Computed values

(101) face of α-cristobalite (SiO₂) bearing 4.9 single silanol groups per square nanometer, bis(ethylcyclopentadienyl)ruthenium adsorbed on a full inhibitor layer of (dimethylamino)trimethylsilane (bound by SiMe3(NMe2) + H* → SiC3H9* + C2H7N; 2.5 per nm²), supercell area of 1.63 nm² | r²SCAN+rVV10 | d(Ru_mol···H_inh), shortest 3.02 Å | Ru height of the precursor above the pristine layer's top heavy atom 2.0 Å | net charge of the adsorbed molecule by Bader charge analysis 0.02 e